* ZrPdGa (P6̄m2, hexagonal): DFT (PBEsol) lowest optical phonon at the zone centre (negative if imaginary) 99.67 cm⁻¹, resistivity from phonons at 300 K (along c) 21.21 μΩ cm, electron-phonon coupling constant λ 0.710, electrons' mean free path at 300 K 3.229 nm
* AuBiTe₂ (R3̄m, rhombohedral): hybrid DFT (HSE06) lowest optical phonon at the zone centre (negative if imaginary) 38.77 cm⁻¹
* ZrTe2 (R-3m): DFT-LDA lowest optical phonon at the zone centre (negative if imaginary) 100.1 cm⁻¹
* KIrS₂ (R3m, rhombohedral), -1.5% uniaxial strain along [0001]: DFT (PBEsol) lowest optical phonon at the zone centre (negative if imaginary) 109.9 cm⁻¹
* In₃BAsSb₃ (R3m, rhombohedral): PET-OMat-S (machine-learned potential) lowest optical phonon at the zone centre (negative if imaginary) 31.28 cm⁻¹
* Ni₂CuSn (I4/mmm, tetragonal), +2% biaxial strain in the (001) plane, other dimensions held: hybrid DFT (HSE06) (remark: doubtful: it relaxed to a cell whose proportions differ from the given one's by over 8%) lowest optical phonon at the zone centre (negative if imaginary) 138.7 cm⁻¹
* Hg₂Zn₄S₃Se₃ (P3m1, trigonal), -1% uniaxial strain along [0001]: DFT (r2SCAN) lowest optical phonon at the zone centre (negative if imaginary) 19.86 cm⁻¹
* BaSm₂O₃ (P3̄m1, trigonal), on the lattice of BaLa2O3: DFT (PBEsol) lowest optical phonon at the zone centre (negative if imaginary) 67.26 cm⁻¹
* CaAuF₅ (P1̄, triclinic), -0.5% biaxial strain in the (001) plane: DFT (PBEsol) lowest optical phonon at the zone centre (negative if imaginary) 59.65 cm⁻¹, mean electronic relative permittivity 2.327, long-wavelength refractive index (mean over directions) 1.525
* ZrS₂Br₂ (C2/m, monoclinic): rVV10 lowest optical phonon at the zone centre (negative if imaginary) 60.77 cm⁻¹
* WRu₂Cu (Fm3̄m, cubic): PET-OMAD-S (machine-learned potential) lowest optical phonon at the zone centre (negative if imaginary) 137.8 cm⁻¹
* Hf₂PdSi₂ (Immm, orthorhombic), at 3 GPa: DFT (PBEsol) lowest optical phonon at the zone centre (negative if imaginary) 119.4 cm⁻¹